First-principles data

hexagonal MoSSe (P$\bar{6}$m2), +3% biaxial strain in the (0001) plane | PBE+D3(BJ) | volume per atom 19.4 A^3/atom
rhombohedral InGa$_{3}$Al$_{2}$N$_{6}$ (R3), -1.5% biaxial strain in the (0001) plane | PET-OMAD-S (machine-learned potential) | volume per atom 11.4 A^3/atom